Calculated properties

substitutional C on the Si site at the NiSi₂(111)/3C-SiC(111) coincidence interface (both sides Si-terminated) (one solute atom per 1.13 nm², matched at 9:13 surface cells, rotated by 13.9°, SiC strained by 2.9% and 2.9%) was studied in DFT (PBEsol) (remark: the same calculation in r2SCAN missed its lab check; an idealized interface, with no sites tried inside the SiC; the conductor would break within itself first; includes a transfer of charge that parted faces wouldn't have), where its Δ(2γ_int) per solute atom in the Rice-Wang model, solute on the SiC fracture surface (negative = embrittling) equals -0.79 eV.
SiGe (F-43m) with Zn on 1.56% of the Si sites (3.7×10²⁰ cm⁻³) (ordered alloy, periodic array of neutral dopants, at the undoped r2SCAN lattice, no spin-orbit coupling) was studied in r2SCAN meta-GGA (remark: the same calculation in HSE06 missed its lab check), where its calculated doping-induced band gap change between the host-like band edges equals -0.147 eV.
the vapor-phase conversion of IrCl₃ into IrH(CH₃O)Cl₃ via CH₃OH oxidative addition was studied in PBE0-D3(BJ)//ωB97X-D3(BJ) (remark: the same calculation in ωB97M-V missed its lab check on transition metals' reaction enthalpies; strong spin-orbit coupling is left out), where its molar reaction enthalpy Δ_rH at T = 298 K equals -34.9 kJ/mol.
The reaction Ga(CH3)2* + H* → GaCH3* + CH4(g) (elimination from an adsorbed fragment; the group's CH3 leaves with the other site's H) at two bonded surface atoms (In-H and N-Ga(CH3)2) on otherwise clean InN(10-10) (1.61 nm² cell) was studied in transition-state theory on RPBE//r2SCAN+rVV10 (remark: not checked against measurements; a carrier lies partly on the slab's underside; the surface rearranged as it relaxed), where its log10[k(400 °C)/s⁻¹] equals 1.0, its log10[k(550 °C)/s⁻¹] equals 3.2 and its log10[k(700 °C)/s⁻¹] equals 4.7.